Computed values

At the r2SCAN level, TiRhZn2 [P21/m] shows a states at the Fermi level per eV per atom of its element (Ti 3d) of 1.13, a states at the Fermi level per eV per atom of its element (Rh 4d) of 0.50 and a states at the Fermi level per eV per atom of its element (Zn 3d) of 0.015.
At the r2SCAN level, intermetallic Ti2VGa3 [Immm] shows a states at the Fermi level per eV per atom of its element (Ti 3d) of 0.81, a states at the Fermi level per eV per atom of its element (V 3d) of 0.87, a states at the Fermi level per eV per atom of its element (Ga 4s) of 0.005 and a states at the Fermi level per eV per atom of its element (Ga 4p) of 0.13.
According to r2SCAN, silver ruthenium oxide (AgRuO3) [Pmmm] has a states at the Fermi level per eV per atom of its element (Ag 4d) of 0.31, a states at the Fermi level per eV per atom of its element (Ru 4d) of 1.02 and a states at the Fermi level per eV per atom of its element (O 2p) of 0.30.
According to r2SCAN, copper cobalt sulfide (CuCoS4) [P21/c] has a states at the Fermi level per eV per atom of its element (Cu 3d) of 0.30, a states at the Fermi level per eV per atom of its element (Co 3d) of 0.61 and a states at the Fermi level per eV per atom of its element (S 3p) of 0.24.
According to r2SCAN, intermetallic Rh8Ir [I4/mmm] has a states at the Fermi level per eV per atom of its element (Rh 4d) of 1.05 and a states at the Fermi level per eV per atom of its element (Ir 5d) of 1.12.
At the r2SCAN level, strontium copper antimonide (SrCu3Sb2) [C2/m] shows a states at the Fermi level per eV per atom of its element (Sr 4d) of 0.17, a states at the Fermi level per eV per atom of its element (Cu 3d) of 0.096, a states at the Fermi level per eV per atom of its element (Sb 5s) of 0.026 and a states at the Fermi level per eV per atom of its element (Sb 5p) of 0.39.
At the r2SCAN level, intermetallic Rh6CuAl5 [Cmmm] shows a states at the Fermi level per eV per atom of its element (Rh 4d) of 0.33, a states at the Fermi level per eV per atom of its element (Cu 3d) of 0.24 and a states at the Fermi level per eV per atom of its element (Al 3p) of 0.092.
At the r2SCAN level, titanium osmium germanide (TiOsGe) [Ima2] shows a states at the Fermi level per eV per atom of its element (Ti 3d) of 0.34, a states at the Fermi level per eV per atom of its element (Os 5d) of 0.34, a states at the Fermi level per eV per atom of its element (Ge 4s) of 0.004 and a states at the Fermi level per eV per atom of its element (Ge 4p) of 0.069.
According to r2SCAN, intermetallic Nb3VIr4 [P2/m] has a states at the Fermi level per eV per atom of its element (Nb 4d) of 0.83, a states at the Fermi level per eV per atom of its element (V 3d) of 0.94 and a states at the Fermi level per eV per atom of its element (Ir 5d) of 0.38.
At the r2SCAN level, intermetallic Ti3Fe [Cmcm] shows a states at the Fermi level per eV per atom of its element (Ti 3d) of 1.07 and a states at the Fermi level per eV per atom of its element (Fe 3d) of 0.58.
At the r2SCAN level, intermetallic Sr2Ni2Ag [Immm] shows a states at the Fermi level per eV per atom of its element (Sr 4d) of 0.28, a states at the Fermi level per eV per atom of its element (Ni 3d) of 0.52 and a states at the Fermi level per eV per atom of its element (Ag 4d) of 0.054.
At the r2SCAN level, CrPd6Te2 [I4mm] shows a states at the Fermi level per eV per atom of its element (Cr 3d) of 1.78, a states at the Fermi level per eV per atom of its element (Pd 4d) of 0.52, a states at the Fermi level per eV per atom of its element (Te 5s) of 0.038 and a states at the Fermi level per eV per atom of its element (Te 5p) of 0.69.
At the r2SCAN level, tantalum iron nitride (Ta4Fe2N) [Fd-3m] shows a states at the Fermi level per eV per atom of its element (Ta 5d) of 0.41, a states at the Fermi level per eV per atom of its element (Fe 3d) of 0.50 and a states at the Fermi level per eV per atom of its element (N 2p) of 0.044.
According to r2SCAN, intermetallic V6CoSn [Pm-3] has a states at the Fermi level per eV per atom of its element (V 3d) of 1.20, a states at the Fermi level per eV per atom of its element (Co 3d) of 0.56, a states at the Fermi level per eV per atom of its element (Sn 5s) of 0.027 and a states at the Fermi level per eV per atom of its element (Sn 5p) of 0.14.
According to r2SCAN, intermetallic TiWMoCr [F-43m] has a states at the Fermi level per eV per atom of its element (Ti 3d) of 0.81, a states at the Fermi level per eV per atom of its element (W 5d) of 0.39, a states at the Fermi level per eV per atom of its element (Mo 4d) of 0.46 and a states at the Fermi level per eV per atom of its element (Cr 3d) of 1.02.
At the r2SCAN+rVV10 level, NaPu5Cl12 [C2/m] shows a states at the Fermi level per eV per atom of its element (Pu 6d) of 0.045, a states at the Fermi level per eV per atom of its element (Pu 5f) of 2.44 and a states at the Fermi level per eV per atom of its element (Cl 3p) of 0.020.